Relaxed structures from a DFT study of interstitial C near the interface of nitrided SiO2 on the polar faces of 4H-SiC

They can include metastable forms and reference structures, such as a clean host or a free molecule. Learned potentials proposed many of the starting structures, and made any amorphous part.

A periodic cell (C84H3N13O62Si122, charge +1, net moment 1 μB), relaxed in r2SCAN:
284
Lattice="11.0972 0 0 -0.4268 11.089 0 -0.4669 -0.38 26.8402" pbc="T T T"
C 7.977 0.683 0.542
C 2.014 2.053 0.707
C 3.268 7.281 0.718
C 0.193 7.94 0.685
C 10.112 2.931 0.797
C 6.318 6.511 0.781
N 4.996 1.372 0.919
C 1.202 5.052 0.864
N 8.363 8.777 0.887
N 5.393 9.557 0.871
N 2.439 10.244 0.943
N 10.534 10.964 0.897
N 7.084 3.604 0.971
N 4.183 4.28 0.975
N 9.239 5.818 1.002
Si 9.719 1.125 1.314
Si 6.672 1.896 1.349
Si 5.012 7.849 1.301
Si 1.98 8.547 1.343
Si 10.034 9.282 1.299
Si 7.092 9.995 1.263
Si 1.566 0.318 1.365
Si 3.749 2.583 1.363
Si 0.75 3.326 1.426
Si 8.764 4.13 1.437
Si 2.931 5.506 1.438
Si 8.037 7.069 1.409
Si 4.129 10.752 1.366
Si 5.83 4.769 1.452
Si -0.17 6.243 1.471
C 9.675 1.129 3.215
C 6.703 1.851 3.241
C 4.982 7.77 3.21
C 1.981 8.495 3.236
C 10.117 9.235 3.211
C 7.121 10.023 3.189
C 1.57 0.375 3.252
C 3.704 2.586 3.259
C 0.737 3.33 3.291
C 8.823 4.085 3.301
C 5.847 4.822 3.312
C 2.873 5.559 3.301
C -0.128 6.285 3.319
C 7.971 7.052 3.282
C 4.134 10.73 3.252
Si 8.83 10.483 3.849
Si 6.27 0.136 3.88
Si 3.28 0.866 3.894
Si 0.292 1.601 3.887
Si 8.4 2.349 3.891
Si 5.419 3.083 3.902
Si 2.445 3.824 3.916
Si 10.54 4.558 3.925
Si 7.549 5.324 3.927
Si 4.574 6.058 3.913
Si 1.583 6.784 3.913
Si 9.682 7.535 3.909
Si 6.692 8.293 3.866
Si 3.701 9.005 3.871
Si 0.712 9.736 3.878
C 6.273 0.137 5.782
C 3.286 0.873 5.788
C 0.296 1.607 5.779
C 8.409 2.351 5.785
C 5.429 3.092 5.791
C 2.444 3.833 5.798
C 10.545 4.569 5.803
C 7.554 5.324 5.807
C 4.576 6.062 5.798
C 1.584 6.79 5.802
C 9.684 7.537 5.795
C 6.692 8.281 5.774
C 3.707 9.004 5.778
C 0.722 9.736 5.776
C 8.833 10.479 5.756
Si 1.578 0.371 6.399
Si 9.687 1.11 6.394
Si 6.705 1.859 6.415
Si 3.724 2.6 6.411
Si 0.733 3.336 6.408
Si 8.831 4.085 6.408
Si 5.849 4.823 6.423
Si 2.872 5.563 6.417
Si -0.131 6.305 6.412
Si 7.976 7.05 6.421
Si 4.992 7.784 6.42
Si 2.004 8.514 6.423
Si 10.114 9.258 6.413
Si 7.126 9.998 6.407
Si 4.139 10.73 6.412
C 1.584 0.369 8.281
C 9.692 1.107 8.276
C 6.709 1.866 8.306
C 3.734 2.608 8.29
C 0.737 3.342 8.29
C 8.83 4.094 8.284
C 5.85 4.826 8.313
C 2.878 5.566 8.298
C -0.132 6.314 8.291
C 7.983 7.049 8.317
C 4.995 7.782 8.314
C 2.006 8.516 8.324
C 10.119 9.263 8.31
C 7.13 9.997 8.303
C 4.142 10.731 8.31
Si -0.115 -0.103 8.936
Si 7.989 0.632 8.933
Si 5 1.372 8.934
Si 2.035 2.084 8.884
Si 10.096 2.842 8.866
Si 7.134 3.597 8.935
Si 4.147 4.332 8.948
Si 1.164 5.101 8.892
Si 9.271 5.812 8.937
Si 6.276 6.551 8.948
Si 8.413 8.776 8.945
Si 5.423 9.501 8.945
Si 3.29 7.285 8.956
Si 0.293 8.027 8.955
Si 2.433 10.242 8.951
C 2.048 2.078 10.746
C 10.093 2.843 10.717
C -0.104 -0.095 10.847
C 7.995 0.639 10.834
C 4.999 1.378 10.829
C 7.146 3.606 10.832
C 1.168 5.118 10.757
C 9.28 5.814 10.846
C 6.284 6.554 10.85
C 8.418 8.784 10.847
C 5.422 9.495 10.85
C 4.155 4.339 10.862
C 3.286 7.282 10.866
C 0.285 8.028 10.872
C 2.432 10.241 10.866
Si 0.738 3.344 11.151
Si 9.716 1.15 11.435
Si 6.706 1.88 11.437
Si 8.874 4.074 11.434
Si 1.597 0.405 11.496
Si 3.708 2.608 11.456
Si 5.878 4.832 11.484
Si 2.849 5.552 11.486
Si -0.112 6.289 11.502
Si 7.998 7.055 11.457
Si 4.994 7.764 11.492
Si 1.993 8.511 11.486
Si 10.119 9.283 11.489
Si 7.125 10.009 11.463
Si 4.151 10.742 11.458
C 0.746 3.34 12.877
C 9.737 1.181 13.335
C 6.695 1.894 13.309
C 8.92 4.065 13.35
C 8.008 7.067 13.337
C 4.155 10.737 13.35
C 3.694 2.62 13.367
C 5.924 4.844 13.412
C 2.833 5.519 13.424
C 4.977 7.74 13.418
C 1.981 8.514 13.377
C 10.11 9.313 13.416
C 7.12 10.02 13.359
C 1.601 0.431 13.489
C -0.11 6.272 13.485
Si 0.369 1.849 13.899
Si 8.42 2.377 13.906
Si 2.225 3.748 13.888
Si -0.357 4.391 13.904
Si 3.703 9.016 13.917
Si 6.271 0.176 13.96
Si 3.343 0.899 14.008
Si 5.427 3.131 13.97
Si 7.695 5.335 13.952
Si 4.558 5.981 14.037
Si 9.68 7.584 14.008
Si 6.704 8.276 13.988
Si 8.813 10.571 13.958
Si 1.603 6.77 14.085
Si 0.716 9.771 14.059
C 0.749 3.302 15.199
O 8.405 2.239 15.547
H 6.709 8.266 15.472
O 3.523 9.037 15.545
O 3.647 0.964 15.641
O 8.087 5.424 15.569
O 8.577 10.77 15.601
N 6.329 0.435 15.719
N 5.354 3.099 15.728
O 4.52 5.7 15.679
N 9.523 7.742 15.76
N 0.724 9.484 15.813
N 1.739 6.895 15.878
Si 7.956 0.81 16.193
Si 5.061 1.472 16.3
H 0.735 3.271 16.288
Si 2.163 8.572 16.282
Si 9.124 6.233 16.5
Si 4.993 4.492 16.662
Si -0.598 8.802 16.717
O 10.553 5.45 16.768
Si 0.762 6.344 17.179
O 6.192 5.134 17.543
O 0.145 7.752 17.739
O 8.035 1.018 17.768
O 3.948 4.003 17.838
O 2.585 8.727 17.817
O 4.91 1.562 17.923
O 9.74 9.663 17.878
O 8.445 6.396 17.972
Si 6.903 6.196 18.477
O 6.221 7.653 18.531
O 1.374 5.81 18.64
O 0.598 0.509 18.663
Si 4.058 2.675 18.772
O 2.563 2.144 19.058
O 6.455 10.259 19.203
Si 10.187 10.508 19.18
Si 7.846 0.458 19.252
Si 2.799 9.092 19.348
Si 1.87 0.821 19.614
Si 5.882 8.811 19.609
O 2.436 10.627 19.627
O 9.309 0.092 19.805
O 4.306 8.891 19.795
O 7.014 5.555 19.969
Si 1.164 6.613 20.029
O -0.528 7.123 20.043
O 7.363 1.662 20.203
O 4.72 2.918 20.221
C 9.47 6.651 20.17
O 1.945 7.984 20.197
O -0.229 9.801 20.512
O 8.831 3.802 20.872
Si 8.331 5.329 20.852
O 6.468 8.356 21.042
O 1.343 0.957 21.154
Si 7.889 2.578 21.425
O 1.156 5.767 21.382
Si 5.11 2.633 21.761
Si 0.268 10.692 21.808
O 6.567 3.319 22.02
O 5.362 1.071 22.115
O 7.684 10.35 22.142
O 8.358 5.985 22.296
Si 6.651 9.152 22.432
O 8.692 1.75 22.544
O 3.949 3.157 22.735
O 1.361 9.948 22.74
O 10.576 -0.048 22.782
Si 9.03 0.238 23.037
Si 1.223 5.797 23.021
O 5.291 9.772 23.034
Si 5.292 0.182 23.468
O 1.752 4.357 23.473
O 2.274 6.921 23.479
O 7.266 8.124 23.479
Si 7.599 6.566 23.597
O 6.269 5.67 23.714
O -0.197 6.122 23.703
O 3.767 0.188 23.927
Si 3.106 3.663 24.012
Si 2.045 10.365 24.16
O 8.677 -0.069 24.596
O 6.205 0.752 24.692
O 4.523 7.332 24.712
O 4.061 4.702 24.793
Si 2.927 7.527 24.825
Si 5.177 5.856 24.879
O 8.566 6.499 24.857
O 2.589 2.525 25.024
O 2.502 9.053 24.952
O 1.482 0.131 25.09
Si 10.072 6.029 25.112
O -0.088 2.134 25.198
O 8.258 2.31 25.33
O 9.95 4.441 25.439
Si 7.623 0.796 25.507
Si 1.389 1.639 25.677
Si 9.706 2.884 25.822
O 2.481 6.694 26.143
O -0.32 7.129 26.106
O 6.051 5.847 26.223
H 0.782 4.681 26.614

A periodic cell (C84H3N13O62Si122, charge +1, net moment 1 μB), relaxed in r2SCAN:
284
Lattice="11.0972 0 0 -0.4268 11.089 0 -0.4669 -0.38 26.8402" pbc="T T T"
C 8.001 0.723 0.572
C 3.305 7.292 0.698
C 0.225 7.961 0.683
C 2.044 2.085 0.757
C 10.153 2.955 0.814
C 6.355 6.526 0.756
N 5.017 1.388 0.931
C 1.232 5.07 0.874
N 8.388 8.798 0.883
N 5.419 9.576 0.866
N 2.463 10.262 0.948
N 10.558 10.986 0.9
N 7.11 3.617 0.969
N 4.207 4.294 0.976
N 9.265 5.834 0.999
Si 9.749 1.149 1.327
Si 5.042 7.862 1.288
Si 2.008 8.559 1.331
Si 10.059 9.3 1.296
Si 7.116 10.015 1.262
Si 1.59 0.335 1.377
Si 6.69 1.917 1.368
Si 3.777 2.602 1.386
Si 8.79 4.148 1.437
Si 5.856 4.786 1.438
Si 2.959 5.523 1.437
Si 8.063 7.086 1.404
Si 4.153 10.768 1.372
Si 0.78 3.352 1.455
Si -0.145 6.261 1.468
C 9.695 1.141 3.221
C 6.718 1.865 3.25
C 5.003 7.779 3.198
C 2.003 8.501 3.225
C 10.135 9.245 3.206
C 7.138 10.035 3.185
C 1.587 0.384 3.257
C 3.725 2.599 3.271
C 0.755 3.343 3.309
C 8.84 4.096 3.3
C 5.866 4.834 3.301
C 2.893 5.569 3.299
C -0.111 6.294 3.315
C 7.989 7.063 3.275
C 4.152 10.739 3.253
Si 8.846 10.491 3.846
Si 6.285 0.146 3.881
Si 3.297 0.874 3.897
Si 0.309 1.61 3.893
Si 8.415 2.36 3.893
Si 5.436 3.097 3.906
Si 2.464 3.835 3.922
Si 10.554 4.569 3.927
Si 7.565 5.335 3.921
Si 4.593 6.068 3.906
Si 1.6 6.791 3.907
Si 9.698 7.544 3.903
Si 6.708 8.303 3.859
Si 3.719 9.01 3.863
Si 0.73 9.742 3.873
C 8.839 10.48 5.75
C 6.279 0.139 5.779
C 3.293 0.874 5.787
C 0.303 1.607 5.779
C 8.415 2.352 5.782
C 5.436 3.095 5.79
C 2.452 3.835 5.8
C 10.551 4.571 5.801
C 7.56 5.325 5.799
C 4.584 6.064 5.79
C 1.591 6.791 5.794
C 9.691 7.537 5.787
C 6.698 8.283 5.764
C 3.714 9.004 5.768
C 0.73 9.735 5.768
Si 1.584 0.369 6.393
Si 9.691 1.109 6.388
Si 6.709 1.86 6.412
Si 3.731 2.6 6.409
Si 0.738 3.335 6.404
Si 8.834 4.085 6.402
Si 5.854 4.824 6.417
Si 2.879 5.564 6.411
Si -0.126 6.305 6.404
Si 7.98 7.05 6.41
Si 4.997 7.784 6.41
Si 2.01 8.512 6.414
Si 10.119 9.258 6.403
Si 7.13 9.998 6.399
Si 4.144 10.729 6.407
C 1.581 0.36 8.272
C 9.685 1.1 8.266
C 6.702 1.858 8.301
C 3.73 2.599 8.286
C 0.733 3.333 8.283
C 8.823 4.085 8.273
C 5.844 4.817 8.304
C 2.876 5.558 8.288
C -0.135 6.305 8.28
C 7.977 7.04 8.302
C 4.989 7.774 8.3
C 2.003 8.507 8.312
C 10.115 9.256 8.296
C 7.123 9.991 8.293
C 4.136 10.723 8.303
Si -0.122 -0.11 8.921
Si 7.981 0.624 8.924
Si 4.993 1.361 8.931
Si 2.031 2.074 8.878
Si 10.089 2.834 8.856
Si 7.126 3.588 8.927
Si 4.14 4.322 8.94
Si 1.161 5.09 8.879
Si 9.263 5.8 8.919
Si 6.266 6.541 8.932
Si 3.285 7.274 8.945
Si 0.288 8.018 8.938
Si 8.407 8.767 8.926
Si 5.415 9.49 8.934
Si 2.426 10.231 8.942
C 2.035 2.06 10.739
C 10.078 2.829 10.705
C 1.159 5.096 10.74
C -0.121 -0.104 10.827
C 7.977 0.625 10.822
C 4.982 1.357 10.828
C 7.127 3.589 10.824
C 9.263 5.792 10.82
C 6.261 6.533 10.828
C 0.271 8.01 10.847
C 8.402 8.768 10.82
C 5.4 9.474 10.835
C 4.136 4.318 10.851
C 3.271 7.261 10.854
C 2.413 10.221 10.855
Si 0.723 3.325 11.14
Si 9.698 1.139 11.421
Si 6.689 1.863 11.433
Si 8.856 4.056 11.422
Si 7.974 7.034 11.415
Si 7.105 9.989 11.437
Si 1.578 0.387 11.483
Si 3.693 2.59 11.454
Si 5.851 4.811 11.47
Si 2.835 5.531 11.48
Si -0.127 6.265 11.464
Si 4.975 7.741 11.482
Si 1.976 8.485 11.471
Si 10.105 9.272 11.454
Si 4.128 10.717 11.45
C 0.723 3.315 12.866
C 9.709 1.165 13.32
C 6.668 1.871 13.307
C 8.887 4.04 13.343
C 7.974 7.034 13.279
C 7.087 9.993 13.322
C 4.117 10.7 13.345
C 3.671 2.596 13.368
C 5.883 4.815 13.392
C 2.81 5.491 13.427
C -0.136 6.235 13.415
C 4.955 7.708 13.412
C 1.957 8.473 13.359
C 10.091 9.295 13.368
C 1.573 0.406 13.474
Si 6.234 0.145 13.932
Si 0.34 1.826 13.886
Si 8.39 2.352 13.914
Si 2.197 3.723 13.885
Si -0.389 4.369 13.881
Si 7.639 5.309 13.908
Si 9.657 7.546 13.896
Si 3.674 8.97 13.918
Si 8.778 10.548 13.91
Si 3.31 0.872 13.993
Si 5.402 3.11 13.985
Si 6.687 8.249 13.957
Si 0.703 9.734 14.026
Si 4.535 5.949 14.055
Si 1.551 6.722 14.065
C 0.715 3.29 15.188
H 6.713 8.242 15.439
O 7.917 5.406 15.532
O 3.481 8.928 15.55
O 8.492 10.761 15.53
O 3.592 0.944 15.629
O 8.353 2.204 15.563
N 9.49 7.694 15.604
N 6.262 0.398 15.686
O 4.523 5.66 15.705
N 5.337 3.08 15.757
N 0.722 9.418 15.778
N 1.604 6.798 15.863
Si 7.879 0.762 16.165
Si 5.011 1.441 16.283
H 0.695 3.27 16.277
Si 2.117 8.44 16.267
Si 8.955 6.274 16.409
Si 10.451 8.717 16.561
Si 4.971 4.468 16.733
O 10.334 5.427 16.735
Si 0.577 6.271 17.169
O 9.569 9.695 17.507
O 6.079 5.139 17.732
O 8.191 6.754 17.727
O -0.028 7.715 17.702
O 7.909 0.846 17.761
O 3.872 3.888 17.841
O 2.543 8.48 17.815
O 4.853 1.467 17.909
Si 6.864 6.306 18.52
O 1.165 5.671 18.588
O 0.31 0.508 18.656
O 5.958 7.635 18.741
Si 3.962 2.546 18.755
Si 9.897 10.429 18.855
O 2.478 1.92 19.017
Si 7.602 0.359 19.258
O 6.032 10.303 19.329
Si 2.459 8.809 19.367
Si 1.658 0.669 19.549
O 1.993 10.346 19.556
O 9.045 -0.268 19.713
Si 5.533 8.804 19.771
O 7.447 5.756 19.919
Si 0.679 6.312 20.023
O 3.933 8.724 19.997
O 10.15 6.137 20.116
O 1.347 7.834 20.073
O 7.422 1.672 20.164
O 4.598 2.756 20.218
C 10.368 9.183 20.235
Si 8.799 5.464 20.754
O 8.923 3.837 20.882
O 1.132 0.817 21.096
O 6.213 8.482 21.191
Si 7.898 2.673 21.361
O 1.237 5.651 21.392
O -0.404 9.38 21.392
Si 5.097 2.603 21.743
O 6.524 3.364 21.886
Si 0.703 -0.285 22.172
O 5.41 1.065 22.18
O 8.585 6.114 22.205
O 7.778 10.345 22.167
O 8.611 1.802 22.531
Si 6.678 9.21 22.542
O 3.944 3.113 22.737
O 1.469 10.103 22.934
O 10.57 0.169 23.035
Si 1.31 5.809 23.005
Si 8.965 0.333 23.099
O 5.453 9.892 23.332
O 2.332 6.982 23.443
Si 7.755 6.57 23.498
O 7.365 8.123 23.464
Si 5.369 0.302 23.61
O 1.853 4.412 23.576
O 6.43 5.659 23.662
O -0.096 6.151 23.707
O 3.855 0.276 24.096
Si 3.195 3.672 24.052
Si 2.188 10.412 24.367
O 8.564 -0.028 24.626
O 4.618 7.293 24.627
O 6.199 1.016 24.804
O 4.241 4.659 24.776
Si 5.331 5.846 24.822
O 8.658 6.5 24.812
Si 3.031 7.506 24.8
O 2.661 9.047 25.026
O 2.657 2.548 25.077
Si 10.16 6.058 25.097
O -0.015 2.155 25.226
O 1.568 0.143 25.252
O 8.342 2.377 25.346
O 10.054 4.474 25.456
Si 7.627 0.911 25.579
Si 1.453 1.688 25.748
Si 9.788 2.928 25.847
O 2.579 6.665 26.114
O -0.259 7.165 26.105
O 6.148 5.885 26.203
H 0.815 4.686 26.625

A periodic cell (C84H3N13O62Si122, charge +1, net moment 1 μB), relaxed in r2SCAN:
284
Lattice="11.0972 0 0 -0.4268 11.089 0 -0.4669 -0.38 26.8402" pbc="T T T"
C 7.993 0.727 0.58
C 3.303 7.296 0.707
C 0.222 7.964 0.688
C 2.041 2.091 0.76
C 10.148 2.956 0.819
C 6.355 6.526 0.764
N 5.011 1.391 0.936
C 1.228 5.074 0.878
N 8.383 8.801 0.889
N 5.415 9.579 0.872
N 10.553 10.989 0.905
N 7.104 3.619 0.977
N 4.203 4.297 0.983
N 9.261 5.837 1.007
N 2.458 10.264 0.958
Si 9.742 1.152 1.326
Si 5.04 7.865 1.288
Si 2.005 8.563 1.335
Si 10.055 9.304 1.294
Si 7.112 10.021 1.261
Si 1.586 0.341 1.372
Si 6.684 1.918 1.37
Si 3.771 2.605 1.386
Si 8.786 4.15 1.436
Si 5.852 4.788 1.441
Si 2.956 5.526 1.438
Si 8.06 7.09 1.407
Si 4.147 10.77 1.37
Si 0.776 3.354 1.453
Si -0.149 6.264 1.468
C 9.69 1.144 3.223
C 5 7.781 3.201
C 1.998 8.504 3.23
C 10.131 9.248 3.209
C 7.133 10.038 3.188
C 1.583 0.388 3.258
C 6.712 1.868 3.254
C 3.721 2.602 3.275
C 0.75 3.346 3.311
C 8.835 4.098 3.302
C 5.86 4.837 3.306
C 2.888 5.572 3.303
C -0.115 6.297 3.319
C 7.986 7.066 3.28
C 4.147 10.742 3.255
Si 8.841 10.494 3.843
Si 6.28 0.149 3.879
Si 3.292 0.878 3.895
Si 0.304 1.613 3.89
Si 8.41 2.363 3.89
Si 5.431 3.1 3.906
Si 2.459 3.838 3.921
Si 10.549 4.571 3.924
Si 7.56 5.337 3.92
Si 4.588 6.071 3.906
Si 1.595 6.794 3.906
Si 9.694 7.547 3.901
Si 6.704 8.306 3.858
Si 3.714 9.014 3.861
Si 0.726 9.745 3.87
C 8.833 10.483 5.749
C 6.274 0.142 5.779
C 3.289 0.877 5.788
C 0.298 1.61 5.779
C 8.409 2.355 5.782
C 5.431 3.098 5.792
C 2.447 3.838 5.802
C 10.544 4.573 5.801
C 7.553 5.327 5.8
C 4.579 6.067 5.793
C 1.586 6.794 5.796
C 9.685 7.54 5.788
C 6.692 8.286 5.766
C 3.709 9.008 5.769
C 0.725 9.739 5.768
Si 1.58 0.373 6.388
Si 9.685 1.113 6.382
Si 6.703 1.863 6.409
Si 3.726 2.604 6.407
Si 0.732 3.339 6.399
Si 8.828 4.086 6.397
Si 5.848 4.827 6.415
Si 2.874 5.567 6.408
Si -0.131 6.306 6.399
Si 7.974 7.052 6.405
Si 4.99 7.788 6.407
Si 2.006 8.516 6.41
Si 10.114 9.26 6.396
Si 7.124 10.002 6.394
Si 4.139 10.732 6.404
C 1.578 0.365 8.269
C 9.679 1.104 8.262
C 6.696 1.861 8.301
C 3.726 2.604 8.288
C 0.728 3.336 8.281
C 8.816 4.086 8.271
C 5.836 4.819 8.307
C 2.87 5.563 8.289
C -0.141 6.306 8.276
C 7.968 7.041 8.3
C 4.981 7.778 8.301
C 1.999 8.511 8.31
C 10.109 9.258 8.29
C 7.115 9.994 8.29
C 4.132 10.727 8.304
Si 10.084 2.837 8.849
Si -0.126 -0.105 8.907
Si 7.975 0.627 8.917
Si 4.987 1.366 8.931
Si 2.026 2.08 8.871
Si 7.118 3.59 8.925
Si 4.131 4.327 8.942
Si 1.157 5.093 8.873
Si 9.257 5.801 8.91
Si 6.254 6.544 8.927
Si 3.278 7.278 8.945
Si 0.284 8.019 8.924
Si 8.398 8.769 8.912
Si 5.409 9.492 8.932
Si 2.422 10.235 8.937
C 2.033 2.069 10.733
C 10.075 2.831 10.7
C 1.156 5.098 10.737
C -0.122 -0.101 10.81
C 7.972 0.627 10.819
C 4.977 1.363 10.832
C 7.117 3.591 10.826
C 9.256 5.79 10.814
C 6.242 6.535 10.825
C 0.268 8.01 10.833
C 8.391 8.767 10.804
C 5.395 9.476 10.839
C 4.122 4.327 10.861
C 3.261 7.267 10.862
C 2.411 10.226 10.852
Si 0.72 3.329 11.135
Si 9.695 1.139 11.403
Si 6.684 1.865 11.435
Si 8.849 4.051 11.415
Si -0.129 6.264 11.444
Si 7.957 7.03 11.389
Si 10.097 9.272 11.411
Si 7.101 9.99 11.428
Si 1.577 0.399 11.463
Si 3.687 2.597 11.457
Si 5.838 4.813 11.47
Si 2.821 5.543 11.494
Si 4.963 7.746 11.492
Si 1.968 8.494 11.463
Si 4.126 10.721 11.451
C 0.722 3.323 12.862
C 7.951 7.021 13.246
C 9.713 1.156 13.302
C 6.667 1.867 13.314
C 8.881 4.024 13.337
C 10.084 9.284 13.313
C 7.093 9.991 13.321
C 4.124 10.704 13.346
C 1.578 0.428 13.446
C 3.666 2.61 13.376
C 5.867 4.814 13.393
C -0.14 6.233 13.399
C 4.937 7.716 13.441
C 1.94 8.494 13.36
C 2.785 5.516 13.468
Si 9.642 7.522 13.81
Si 6.247 0.141 13.942
Si 0.338 1.833 13.875
Si 8.394 2.329 13.918
Si 2.186 3.734 13.898
Si -0.399 4.367 13.869
Si 7.626 5.294 13.881
Si 3.654 8.99 13.937
Si 8.793 10.536 13.862
Si 3.322 0.882 13.992
Si 5.402 3.107 13.997
Si 6.683 8.244 13.953
Si 0.682 9.774 13.956
Si 4.524 5.947 14.079
Si 1.519 6.767 14.088
C 0.695 3.295 15.188
H 6.737 8.233 15.435
O 7.922 5.374 15.504
N 9.462 7.668 15.51
O 8.631 10.657 15.532
O 3.643 0.931 15.617
O 8.419 2.108 15.56
O 3.394 9.008 15.568
N 6.327 0.358 15.7
O 4.508 5.629 15.723
N 0.604 9.555 15.721
N 5.372 3.059 15.764
N 1.49 6.964 15.925
Si 7.965 0.671 16.193
Si 5.062 1.413 16.296
H 0.668 3.27 16.277
Si 2.012 8.613 16.301
Si 10.238 8.911 16.309
Si 8.926 6.278 16.366
Si 4.975 4.435 16.753
O 10.327 5.51 16.777
Si 0.523 6.379 17.22
O 9.279 9.401 17.555
O 6.087 5.113 17.738
O 8.179 6.739 17.681
O -0.206 7.952 17.71
O 8.032 0.73 17.774
O 3.867 3.85 17.838
O 4.859 1.441 17.908
O 2.322 8.755 17.856
Si 6.884 6.277 18.523
C 9.945 8.689 18.53
O 1.138 5.855 18.615
O 6.024 7.623 18.729
Si 3.931 2.496 18.754
O 0.384 0.161 18.991
O 2.435 1.888 18.98
Si 7.729 0.252 19.283
O 6.058 10.285 19.308
Si 2.485 8.903 19.452
Si 1.747 0.653 19.746
Si 10.123 10.103 19.696
Si 5.58 8.787 19.758
O 2.293 10.455 19.821
O 8.622 10.6 19.821
O 7.502 5.729 19.899
O 3.985 8.586 19.905
O 7.56 1.612 20.136
Si 0.694 6.423 20.112
O 1.363 7.919 20.116
O 4.565 2.705 20.216
O 10.171 6.187 20.158
Si 8.831 5.452 20.775
O 8.977 3.828 20.882
O -0.386 9.73 21.139
O 6.241 8.492 21.191
O 1.335 0.947 21.298
Si 7.952 2.64 21.338
O 1.275 5.695 21.42
Si 5.125 2.582 21.726
O 6.556 3.344 21.791
Si 0.698 -0.29 22.167
O 5.459 1.056 22.175
O 8.581 6.088 22.221
O 7.785 10.353 22.244
O 8.617 1.807 22.561
Si 6.688 9.211 22.557
O 4.014 3.12 22.755
Si 1.344 5.821 23.038
O 1.391 10.011 22.996
O 10.612 0.238 23.095
Si 9.013 0.343 23.138
O 5.435 9.868 23.331
Si 7.753 6.557 23.509
O 2.357 6.997 23.475
O 7.342 8.1 23.476
Si 5.36 0.284 23.597
O 1.894 4.414 23.565
O 6.439 5.63 23.68
O -0.073 6.137 23.728
O 3.826 0.275 24.022
Si 3.226 3.661 24.053
Si 2.173 10.398 24.353
O 8.592 -0.012 24.67
O 4.642 7.285 24.666
O 6.183 0.983 24.812
O 4.248 4.651 24.81
Si 5.342 5.831 24.84
O 8.667 6.504 24.817
Si 3.059 7.529 24.825
O 2.666 2.548 25.079
Si 10.165 6.056 25.103
O 2.719 9.072 25.059
O -0.013 2.162 25.242
O 1.598 0.14 25.289
O 8.321 2.39 25.363
O 10.047 4.476 25.471
Si 7.616 0.913 25.581
Si 1.459 1.687 25.744
Si 9.78 2.926 25.847
O 2.578 6.678 26.126
O -0.257 7.163 26.115
O 6.168 5.868 26.219
H 0.811 4.689 26.629
